According to rev-vdW-DF2, Ir(acac)3(ads) → Ir(acac)2(ads) + acac(ads) on CO-precovered Ir(111) (3.7 CO/nm²) (1.61 nm² cell, acac: acetylacetonate) (remark: this method missed its lab check on clean surfaces' barriers; any barrier to entering the layer is left out; DFT didn't follow the whole path) has an energy of the activated complex relative to the reactant in the gas phase of -0.34 eV. According to optB88-vdW//rev-vdW-DF2, the loss of one H atom from adsorbed HCOOH to the Mo(110) surface, leaving COOH* and H*, at an iodine precoverage of 5.3 atoms per nm² (1.12 nm² of surface per periodic cell) (remark: the same calculation in rev-vdW-DF2 missed its lab check on clean surfaces' barriers; the barrier may be too high, as the path starts above the reactants' lowest state; the layer rearranges into a higher form than its reference, and a lower one may exist; any barrier to entering the layer is left out) has an energy of the activated complex relative to the reactant in the gas phase of -0.41 eV. At the r²SCAN+rVV10//rev-vdW-DF2 level, the reaction N2H4* → NH2NH* + H* on Ru(10-15) precovered with 2.2 tmm per nm² (1.35 nm² cell, tmm: trimethylenemethane) (remark: the same calculation in rev-vdW-DF2 missed its lab check on clean surfaces' barriers; the layer has a lower arrangement that the search missed; counts from the reactant's rearranged layer; the search may have missed a lower arrangement of the layer; any barrier to entering the layer is left out) shows an energy of the activated complex relative to the reactant in the gas phase of -1.32 eV. At the optB88-vdW//rev-vdW-DF2 level, the reaction Rh(acac)(cod)* → Rh(acac)* + cod* on Rh(111) precovered with 5.1 O per nm² (1.57 nm² cell, acac: acetylacetonate, cod: 1,5-cyclooctadiene) (remark: the same calculation in rev-vdW-DF2 missed its lab check on clean surfaces' barriers; the barrier may be far too high, as the path may not begin at the reactant's lowest pose; any barrier to entering the layer is left out; only an estimate, as no saddle converged) shows an energy of the activated complex relative to the reactant in the gas phase of -0.09 eV. According to rev-vdW-DF2, the reaction Ru(acac)2(CO)2* → Ru(acac)(CO)2* + acac* on Al-terminated RuAl(100) precovered with 2.5 CH3 per nm² (1.61 nm² cell, acac: acetylacetonate) (remark: this method missed its lab check on clean surfaces' barriers; any barrier to entering the layer is left out) has an energy of the activated complex relative to the reactant in the gas phase of -3.51 eV. At the RPBE//rev-vdW-DF2 level, the reaction Ni(CH2CHCH2)(Cp)* → Ni(CH2CHCH2)* + (Cp)* on Ni/Si-terminated NiSi(111) precovered with 4.3 I per nm² (1.16 nm² of surface per periodic cell) (remark: the layer rearranges into a higher form than its reference, and a lower one may exist; any barrier to entering the layer is left out; DFT didn't follow the whole path) shows an energy of the activated complex relative to the reactant in the gas phase of 1.82 eV. At the optB88-vdW//rev-vdW-DF2 level, SiCl2(ads) → SiCl(ads) + Cl(ads) on Mo3Si(110) (Si termination, C precoverage 8.9 nm⁻²) (1.35 nm² of surface per periodic cell) (remark: the same calculation in rev-vdW-DF2 missed its lab check on clean surfaces' barriers; the saddle has no imaginary mode on a rigid slab; the surface itself rearranges; may include a further rebuilding of the surface; any barrier to entering the layer is left out) shows an energy of the activated complex relative to the reactant in the gas phase of -1.58 eV. At the rev-vdW-DF2 level, H loss from Si3H8* to give SiH3SiH2SiH2* and H* on the Si-terminated (112) facet of tetragonal-phase WSi2 already carrying 6.4 Br adatoms per nm² (1.24 nm² of surface per periodic cell) (remark: this method missed its lab check on clean surfaces' barriers; the layer has a lower arrangement that the search missed; the surface itself rearranges; the layer rearranges into a higher form than its reference, and a lower one may exist; the saddle is mainly another motion than the bond's breaking) shows an energy of the activated complex relative to the reactant in the gas phase of 0.68 eV. According to rev-vdW-DF2, HF(ads) → F(ads) + H(ads) on TaSi2(10-12) (Si termination) with 19.6 F nm⁻² preadsorbed (1.53 nm² of surface per periodic cell) (remark: this method missed its lab check on clean surfaces' barriers; the layer has a lower arrangement that the search missed; the surface itself rearranges; counts from the reactant's rearranged layer; the top may be too high, as its layer is in a higher form than the reactant's; may include a further rebuilding of the surface; a lower path, on which other bonds change too, may exist) has an energy of the activated complex relative to the reactant in the gas phase of 1.59 eV.